{"formula": "AlIn2Sc3N6", "sg": "Amm2, no. 38", "case": "Pb at the In position (site 2 of 2), 25% Pb-doped", "xc": "OFR2", "calculated widest gap near the Fermi level [eV]": 0.832, "calculated gap between filled and empty levels [eV]": 0.000}
{"formula": "WC-type ZrSe", "case": "neutral interstitial O atom, 54-atom cell, Se-rich growth conditions", "xc": "r2SCAN meta-GGA", "defect formation energy [eV]": -4.02}
{"formula": "In3Sr7O2", "sg": "P2/m, no. 10", "case": "Bi at the In position (next to 2 In and 10 Sr), sublattice concentration 1/6", "xc": "r2SCAN+SOC", "density of states within about 0.4 eV of the Fermi level [states/eV per atom]": 0.385}
{"formula": "Zn9Ca2Sr", "sg": "C2/m, no. 12", "case": "Mg at the Zn position (site 3 of 3), sublattice concentration 1/27", "xc": "r2SCAN+SOC", "density of states within about 0.4 eV of the Fermi level [states/eV per atom]": 0.399}
{"formula": "Sn2Ru", "sg": "I4/mcm, no. 140", "case": "In at the Sn position, sublattice concentration 1/16", "xc": "BEEF-vdW", "remark": "doubtful: it includes the strain energy of another functional's geometry", "substitution energy [eV]": 0.23}
{"formula": "Hf5S3Se5Te2", "sg": "P3m1, no. 156", "case": "I at the Se position (site 2 of 5), sublattice concentration 1/15", "xc": "optB88-vdW", "density of states within about 0.4 eV of the Fermi level [states/eV per atom]": 0.238}
{"formula": "GaNi5Ir2", "sg": "Fmmm, no. 69", "case": "Al at the Ga position, sublattice concentration 1/4", "xc": "r2SCAN+SOC", "remark": "doubtful: it includes the strain energy of another functional's geometry", "substitution energy [eV]": -0.65}
{"formula": "ZnMg3O4", "sg": "R3m, no. 160", "xc": "HSE06 hybrid DFT", "calculated widest gap near the Fermi level [eV]": 4.329, "calculated gap between filled and empty levels [eV]": 4.329}
{"formula": "Fe2P2O7", "sg": "P21/c", "case": "(010) surface, 9.8 Å film", "xc": "r2SCAN+rVV10", "ionization potential [eV]": 4.32}
{"formula": "Cd3Mg2SeTe4", "sg": "R3m, no. 160", "xc": "r2SCAN meta-GGA", "hole mass (harmonic mean over directions) [m_e]": 0.336}
{"formula": "MnFe3Co", "sg": "Imm2", "case": "(010) surface, 3.5 Å film", "xc": "PBEsol+DMFT", "calculated band gap [eV]": 0.00}
{"formula": "(1 1 0)-oriented AlRu2Si surface", "sg": "P4/mmm, no. 123", "case": "6.2 Å slab", "xc": "MS-B86bl", "remark": "doubtful", "density of states within about 0.2 eV of the Fermi level [states/eV per atom]": 0.612}